First-principles data

Calculations on Pt on Si's site next to Sn on Si's site in diamond cubic Si (Fd-3m) (charge -1, spin 1/2, about C1 symmetry, nucleus: Si with 4 Si at 2.36 to 2.37 Å, 3.83 Å from the atom with the most spin, mean of 2 alike) with r²SCAN on HSE06 geometries (remark: sensitive to the k-mesh; rough, as it's sensitive to the k-mesh; the isotropic part lacks core polarization) yield an isotropic HFCC of ²⁹Si of -36.9 MHz and an A_dip(²⁹Si) (A∥ = A_iso + 2A_dip) of -3.44 MHz.

Calculations on an In atom (bonded to 6 O; 2.67 Å from the defect) at an O vacancy holding two H (charge +2; as one H on metal and a hydroxyl; the missing O was bonded to 2 Ga and 1 Zn; nearest metals Ga at 1.8 Å, Ga at 1.9 Å, Zn at 2.6 Å, Zn at 3.2 Å and Ga at 3.4 Å) in amorphous In-Ga-Zn oxide (In:Ga:Zn = 1:3:6) with r2SCAN meta-GGA (remark: such values missed their lab check, which had only other elements; a learned potential made the glass) yield a ¹¹⁵In quadrupolar coupling constant C_Q of -242 MHz and an EFG asymmetry parameter η of 0.76.

Calculations on an isolated Na adatom on Au(111) with DFT (PBEsol) (remark: the same calculation in r2SCAN+rVV10 missed its lab check on barriers) yield a surface migration energy by the hopping mechanism, easiest direction of 0.022 eV.

With rev-vdW-DF2, we obtain for CH3C(CH2)CH2* → CH3C(CH)CH2* + H* on Al/Cu-terminated η2-CuAl(001) (axes b < c < a) a r(C···H) of the scissile bond in the transition structure of 1.68 Å, a ν‡ (magnitude of the imaginary frequency, fixed slab) of 829 cm^-1, a net charge on the adsorbate at the saddle point (Bader partitioning) of -1.59 e and a zero-point energy correction to the forward activation energy of -0.21 eV.

With r2SCAN meta-GGA, we obtain for an In atom (bonded to 6 O; 2.49 Å from the defect) at interstitial H (charge +1; as a hydroxyl; nearest metals In at 2.5 Å, Ga at 2.5 Å, In at 2.6 Å, In at 2.7 Å and Zn at 2.8 Å) in amorphous In-Ga-Zn-O (In:Ga:Zn = 3:1:2) (remark: not checked against measurements; a learned potential made the glass; without the cell's charged background, about 0.2 eV higher per unit of positive charge; with the core hole its sign may differ) an initial-state In 1s core-level binding energy shift relative to the In average in the defect-free film of 0.15 eV and an initial-state In 1s core-level shift (CLS) from the same atom's binding energy in the pristine structure of 0.09 eV.

With HISS + one-dimensional multiphonon theory with HSE06 coupling, we obtain for a Mg-for-Ti substitution in anatase (titanium(IV) oxide) (net spin 1 μB at charge +1 and 0 μB at charge 0) (remark: the same atoms are lower as another defect; the host also self-traps holes; such values missed their lab check badly, and real capture can be far faster) a direct multiphonon hole capture cross-section at room temperature, charge state 0 of 1.3e-14 cm².

With DD-PBE0 on HSE06 geometries, we obtain for the complex formed by a Ga-for-Al substitution and a N self-interstitial in w-aluminium nitride (charge +1, spin 1, about Cs symmetry, nucleus: N with 4 Al at 1.84 to 1.91 Å, 3.63 Å from the atom with the most spin, mean of 2 alike) a ¹⁴N isotropic hyperfine coupling constant of 2.95 MHz, a ¹⁴N anisotropic hyperfine constant b (A∥ = a + 2b) of 0.82 MHz, a ¹⁴N nuclear quadrupole coupling constant of -0.50 MHz and a site spin magnetisation (Voronoi-cell integration) of 0.027 electrons.

Calculations on Ir solute in elemental ruthenium (Ru) (P63/mmc, #194) with r2SCAN meta-GGA (remark: this method missed its lab check on differences between solutes) yield an activation energy for vacancy-mediated diffusion at equilibrium, referenced to the most stable site of 5.27 eV.

Calculations on 5-atom Re cluster on the Ti(0001) surface (unreacted with the surface) with RPBE (remark: the same calculation in r2SCAN+rVV10 missed its lab check; the slab's magnetism may be an artefact) yield an E(heaped or upright) − E(flat-lying) of 1.88 eV.

With r2SCAN meta-GGA, we obtain for the complex formed by a Si-for-Ga substitution and the Ga vacancy in wurtzite gallium mononitride (charge -2, C1 symmetry, local vibrational mode: the 2nd highest of 6 found about its light atoms, mostly of atoms other than the defect's Si) (remark: the defect has a further local mode, which wasn't calculated; may lie within the host's longitudinal optical band) an isotopic shift Δν in the harmonic approximation (³⁰Si relative to ²⁸Si at the Si atom of the defect) of -2.1 cm^-1 and a change in harmonic vibrational frequency upon ¹⁵N labeling of one ¹⁴N located 1.79 Å from the Si of the defect of -7.1 cm^-1.

With r²SCAN+rVV10, we obtain for a BaTiO3(001) thin-film capacitor (polar tetragonal P4mm phase) with O-terminated IrO2(110) electrodes at zero bias (short circuit) (11 cation planes thick, ending in TiO2, rutile IrO2 strained to fit the film, abrupt single-domain model, polarity named as it started) (remark: not checked against measurements) an average out-of-plane polar cation–anion displacement in the bulk of 0.14 Å.

With HSE06 hybrid DFT, we obtain for Ga_Hf near the a-HfO2/a-InGaZn4O7 interface (2.1 Å into the amorphous HfO2 from interface 2, at a site bonded to 8 O) (remark: one site in one model; involves a charge at which the stack's own anions bond to each other; this method missed its lab check) a trap energy ET − EV for the +1/-1 transition, with respect to the a-HfO2 valence band of 1.83 eV and an E_CBM(a-HfO2) − ε(+1/-1) of 3.72 eV.

Calculations on a C atom (in a molecule with no bond to the surface; bonded to O and 2 C; one of 2 alike) of intact adsorbed acetylacetone (enol) on hydroxylated α-cristobalite SiO2(101) (single silanols, 4.9 OH/nm²) (coverage 0.61 per nm²) with PBEsol ΔSCF on r²SCAN+rVV10 geometries (remark: not checked against measurements) yield a C 1s XPS binding-energy shift w.r.t. C bonded to O and 2 C in gas-phase 2,4-pentanedione (Hacac), bond lengths C-O 1.25 Å and C-C 1.43 to 1.50 Å of 0.26 eV.

With PBEsol on r²SCAN geometries, we obtain for an Ag atom dissolved interstitially in amorphous W50Si20N30 (relaxed from the largest voids, mean over sites) (remark: the same calculation in r2SCAN missed its lab check; a learned potential made the glass; the glass settled further at some sites; other atoms move most in some hops; some hops don't start from their lowest state; single hops understate the barrier to diffusion) an activation energy of the lowest-barrier elementary jump of 1.82 eV and a solution energy at the saddle point of the lowest-barrier hop, relative to bulk Ag of 3.17 eV.

Calculations on the complex formed by a Nb-for-Hf substitution and a Sr-for-Hf substitution in monoclinic hafnium(IV) oxide (in its lowest form at each charge) with DD-r²SCAN (remark: the supercell may bias an open shell's anisotropy; not checked against measurements) yield a rate of change of the formation energy with equibiaxial tensile strain in (001), charge -2, Fermi level at the top of the valence band of -302 meV/% and a rate of change of formation energy with axial tensile strain, stress applied along [100] only, charge -2, electron chemical potential at the valence band maximum of -164 meV/%.

Calculations on an In atom (bonded to 6 O; 3.98 Å from the defect) at an O vacancy (charge +2; the missing O was bonded to 4 In; nearest metals In at 2.2 Å, In at 2.3 Å, In at 2.4 Å, In at 2.8 Å and Zn at 3.2 Å) in amorphous In-Zn oxide (In:Zn = 1:1) with HSE06 on r²SCAN geometries (remark: such values missed their lab check, which had only other elements; a learned potential made the glass) yield a ¹¹⁵In quadrupolar coupling constant C_Q of -101 MHz.

With LAK on r²SCAN geometries, we obtain for an O atom (bonded to 1 In and 2 Zn at 1.88 to 2.09 Å) in amorphous In-Ga-Zn-O (In:Ga:Zn = 3:1:1) (defect-free, quenched sample 6) (remark: such values missed their lab check; a learned potential made the glass) a ¹⁷O quadrupolar coupling constant C_Q of 4.26 MHz.

With r²SCAN+rVV10//rev-vdW-DF2, we obtain for Zn(C2H5)* → Zn* + C2H5* on Pt(111) (remark: the same calculation in rev-vdW-DF2 missed its lab check; no saddle, as the path falls straight to the products) a forward barrier on the proposed reaction coordinate, measured from the adsorbed reactant of 0.03 eV.

With HSE06 hybrid DFT, we obtain for interstitial oxygen near the interface between amorphous Hf0.5Zr0.5O2 and the underlying amorphous SiO2 (5.8 Å into the amorphous Hf0.5Zr0.5O2 from interface 2, bonded to 2 O at charge +2, bonded to 1 Hf + 2 Zr at charge -2) (remark: one site in one model) a net spin magnetic moment in charge state 0 of 0.00 Bohr magnetons, a d(O–O), shortest bond of the O atom, q = 0 of 1.421 Å and an IAO charge of the O atom, charge state 0 of -0.42 e.

With HSE06 ΔSCF on r²SCAN geometries, we obtain for the complex formed by a Ge-for-Y substitution and a Si-for-Y substitution in cubic yttrium sesquioxide (charge 0, on the Y site with 6 O at 2.25 to 2.33 Å and the Y site with 6 O at 2.28 Å, atom: O with 1 Si at 1.65 Å and 2 Y at 2.46 to 2.54 Å, 1.6 Å from the defect) (remark: such values missed their lab check) a change in oxygen 1s binding energy from its perfect-crystal value of 0.38 eV.

Calculations on one impact of a neutral 5 eV O atom on F- and NH-containing amorphous Si3N4 after atomic rearrangement (incident along the normal, on a line that passes 1.77 Å from H 0.7 Å above the top and 1.30 Å from N at the top, slab at 0 K, depths below the host's highest atom, negative above it) with r²SCAN molecular dynamics (remark: one trajectory, not a mean; a learned potential made the glass) yield a projectile depth after 44.6 fs of 0.18 Å, a projectile depth after 60.2 fs of -0.08 Å, a projectile depth after 86.2 fs of -0.32 Å, a projectile depth after 125.1 fs of -0.54 Å, a projectile depth after 190.5 fs of -0.18 Å and a projectile depth after 231.2 fs of 0.00 Å.

Calculations on the reaction Si-O + H2S → Si-SH + H-O of one molecule with one Si-O bond in porous low-k organosilicate glass (SiCOH) with two methyl groups per three Si atoms (simulated as Si27C18O45H54) (at one 1.63 Å bond picked for a low transition state, with the attacked Si bonded to 3 O and 1 C, and the leaving O to 2 Si at an angle of 144° to the bond) with PBE0-D3(BJ) on r²SCAN+rVV10 geometries (remark: the same calculation in r2SCAN+rVV10 missed its lab check on reaction energies; the glass is a bond-switching model) yield a reaction energy ΔE referenced to the isolated molecule and the bare glass, negative if favorable of 0.26 eV.

Calculations on SiF adsorbed on Rh(100) (1.16 nm² cell) with rev-vdW-DF2 yield a φ (coverage 0.9 nm⁻²) of 5.65 eV, a mean Bader charge per adsorbate at 0.9 per nm² of 0.61 e, a φ (coverage 5.2 nm⁻²) of 6.48 eV, a mean Bader charge per adsorbate at 5.2 per nm² of 0.68 e, a φ (coverage 7.7 nm⁻²) of 6.71 eV and a mean Bader charge per adsorbate at 7.7 per nm² of 0.74 e.

Calculations on CH3OH* decomposition to CH2OH* + H* over Ir(111) in the presence of coadsorbed ethylcyclopentadienyl (EtCp) at 1.9 nm⁻² (1.61 nm² cell) with optB88-vdW//rev-vdW-DF2 (remark: the same calculation in rev-vdW-DF2 missed its lab check on clean surfaces' barriers; it binds differently on the clean surface; the clean surface's cell may differ in width) yield a transition-state destabilisation relative to the clean surface, both energies referenced to the gas (positive = less stable) of 0.07 eV.

With transition-state theory with Eckart tunneling on ωB97M-V//ωB97X-D3(BJ), we obtain for the gas-phase ligand-exchange reaction YCl3 + SiH2Cl2 → YHCl2 + SiHCl3 (remark: not checked against measurements; in ωB97M-V at 300 °C it's limited by the products' separation, so only an upper bound) a log10 of the high-pressure-limit rate constant (cm³ molecule⁻¹ s⁻¹) at 100 °C of -27.8, a log10 of the high-pressure-limit rate constant (cm³ molecule⁻¹ s⁻¹) at 200 °C of -23.7, a log10 of the high-pressure-limit rate constant (cm³ molecule⁻¹ s⁻¹) at 300 °C of -21.0 and a log10 of the high-pressure-limit rate constant (cm³ molecule⁻¹ s⁻¹) at 400 °C of -19.2.

With LAK on r²SCAN geometries, we obtain for an O atom (bonded to 1 In, 1 Ga and 2 Zn; 3.46 Å from the defect) at interstitial H (charge -1; as H on metal; nearest metals Zn at 1.6 Å, Zn at 1.7 Å, Zn at 2.8 Å, Zn at 2.8 Å and Ga at 3.0 Å) in amorphous In-Ga-Zn-O (In:Ga:Zn = 2:1:3) (remark: such values missed their lab check; a learned potential made the glass; usually not the lowest form at this charge) a ¹⁷O quadrupolar coupling constant C_Q of 1.58 MHz.

Calculations on the Co/Si-terminated CoSi(100) slab with Zr substituted for one of its top-layer Si atoms with BEEF-vdW on rescaled rev-vdW-DF2 geometries (remark: the same calculation in rev-vdW-DF2 missed its lab check on pure metals) yield a segregation energy relative to the equivalent site 4.4 Å below the surface (negative if this site is favored) of -1.34 eV.

Calculations on an AbbA BccB Ga2SeTe homobilayer of GaSe-type layers, sequence Te-Ga-Ga-Se / Se-Ga-Ga-Te from the bottom up (sites lettered from the bottom, anions in capitals) with rev-vdW-DF2 (remark: not checked against measurements) yield a potential step (top vacuum minus bottom vacuum) of -13.7 mV, an interlayer shear phonon frequency with the layers treated as rigid of 13.5 cm^-1, a layer-breathing mode (LBM) frequency for rigid layers of 23.1 cm^-1 and an average electrostatic potential at the top-layer atoms relative to the bottom-layer atoms of -15.9 mV.

Calculations on polar orthorhombic (Pca21) Hf0.5Zr0.5O2 with La on 6.25% of the cation sites and Ta on 6.25% of the cation sites ((001) film at +2% biaxial strain, one quasi-random Hf14Zr14La2Ta2O64 cell, uniform polarization reversal through the tetragonal structure) with r²SCAN+rVV10 (remark: not checked against measurements) yield a relative energy of the reversed state (initial state = 0, dopants not redistributed) of -7.0 meV per formula unit and a half the switched polarization along c of 42.3 μC cm⁻².

With PBE0-D3(BJ)//ωB97X-D3(BJ), we obtain for the gas-phase ion-pair formation e⁻ + SiF3(iPr-amd) → SiF2(iPr-amd)⁺ + F⁻ + e⁻ (iPr-amd: N,N'-diisopropylacetamidinato) (remark: not checked against measurements) a thermochemical threshold Eth(0 K) of 8.04 eV.

Calculations on Cu on Sn's site in rutile SnO2 (P42/mnm) (net spin 4 μB at charge +1 and 3 μB at charge 0, in a metastable form at charge 0) with HISS (remark: the spin is unsure; this method missed its lab check) yield a (1+/0) donor level above the valence band of 1.08 eV and a (1+/0) donor level below the conduction band of 2.97 eV.

With r2SCAN meta-GGA, we obtain for a Zn atom (with a share of the trapped electrons; neighbours O at 1.96, 1.99 and 2.08 Å; nearest metal Zn at 2.44 Å; 1.65 Å from the defect) at an O vacancy (charge 0; the missing O was bonded to 3 Zn; nearest metals Zn at 1.5 Å, Zn at 1.7 Å, Zn at 1.7 Å, Zn at 2.9 Å and Zn at 3.2 Å) in amorphous indium zinc oxide with an atomic In:Zn ratio of 1:2 (remark: not checked against measurements; a learned potential made the glass; with the core hole its sign may differ) an initial-state Zn 1s core-level binding energy shift relative to the Zn average in the defect-free film of 0.80 eV and an initial-state Zn 1s core-level shift (CLS) from the same atom's binding energy in the pristine structure of 0.88 eV.